Computed values

rhombohedral Ge4SSeTe2 (R3m, #160), biaxially strained by -1% in the (0001) plane by PET-OMat-S (machine-learned potential) -> lowest optical-branch frequency at the BZ center (negative for an imaginary mode) 40.60 cm⁻¹
wurtzite beryllium telluride by PBEsol -> lowest optical-branch frequency at the BZ center (negative for an imaginary mode) 65.54 cm⁻¹, lattice thermal conductivity at room temperature, averaged over x, y and z 68.10 W m⁻¹ K⁻¹, lattice thermal conductivity perpendicular to the c axis at room temperature 69.21 W m⁻¹ K⁻¹, c-axis phonon thermal conductivity κph at room temperature 65.87 W m⁻¹ K⁻¹, directionally averaged lattice thermal conductivity at room temperature without isotope scattering 133.4 W m⁻¹ K⁻¹
tetragonal Au2TiHf (P4mm, #99) by PET-MAD-S 1.6 (machine-learned potential) -> lowest optical-branch frequency at the BZ center (negative for an imaginary mode) 97.09 cm⁻¹
hexagonal SnCuNi2 (P63/mmc, #194) by HSE06 -> lowest optical-branch frequency at the BZ center (negative for an imaginary mode) 48.75 cm⁻¹
tetragonal Ni2PdCoN (P4/mmm, #123) by HSE06 -> lowest optical-branch frequency at the BZ center (negative for an imaginary mode) 80.31 cm⁻¹
trigonal ScK2CsP2O8 (P-3m1, #164), +2.4% [11-20] uniaxial strain, lateral dimensions fixed by PBEsol -> lowest optical-branch frequency at the BZ center (negative for an imaginary mode) 55.95 cm⁻¹, mean high-frequency relative permittivity 3.051, static refractive index n(0) averaged over directions 1.747
trigonal Bi2TiZr3P2 (P3m1, #156) by PBEsol -> lowest optical-branch frequency at the BZ center (negative for an imaginary mode) 71.38 cm⁻¹
CaBeAsH (P3m1) by MACE-MPA-0 (machine-learned potential) -> lowest optical-branch frequency at the BZ center (negative for an imaginary mode) 164.0 cm⁻¹